DFT results

With r2SCAN meta-GGA, we obtain for orthorhombic CaPdSn₆ [Amm2] a reflectivity (450 nm) of 71 %, a reflectivity (550 nm) of 73 %, a reflectivity (633 nm) of 74 % and a reflectivity (650 nm) of 74 %. Calculations on CoO2 [Pnma] with r²SCAN+U shifted to the HSE06 gap yield a RI (long-wavelength limit) of 3.14, an ε_inf of 9.85, a RI at 589 nm of 3.99, a double refraction at long wavelengths of 0.064, a Δn(589 nm) of 0.353 and an energy at which direct absorption first reaches 1 per micrometre of 1.83 eV. With HSE06 hybrid DFT, we obtain for orthorhombic MgNiMnO(PO₄)₂ [Pnma] a max abs(m) in Mn atomic spheres of 2.37 μB and a max abs(m) in Ni atomic spheres of 1.70 μB. With r2SCAN meta-GGA, we obtain for trigonal Ti₃VGa₂ [P-3m1] a Bader partial charge averaged over Ti sites of 1.00 e, a Bader partial charge averaged over V sites of 0.13 e and a Bader partial charge averaged over Ga sites of -1.56 e. With r²SCAN+rVV10, we obtain for triclinic C₁₀H₆Cl₄CuF₂N₂ [P-1] a ΔE to next VB (same spin) of 0.07 eV. Calculations on V2Rh9Zn [P4/mmm] with r2SCAN meta-GGA yield a CIELAB lightness L* of 90, a CIELAB a* (+ red, − green) of -1, a CIELAB b* (+ yellow, − blue) of 2 and a chroma in the CIE L*a*b* colour space of 2. Calculations on orthorhombic CsKLiI₃ [Cmcm] with r²SCAN+rVV10 yield an electron density-of-states effective mass of 0.35 m_0, a conduction band effective density of states N_c at room temperature of 5.1e+18 cm^-3, a splitting between the lowest and second-lowest conduction bands of 0.45 eV, a m_h of 2.6 m_0, a m*_DOS,h of 3.3 m_0 and a N_V (300 K) of 1.5e+20 cm^-3. With r²SCAN+U+rVV10, we obtain for orthorhombic KCoBr₄ [Fddd] a nearest-neighbour Co–Br distance of 2.32 angstrom and a nearest-neighbour K–Br distance of 3.33 angstrom.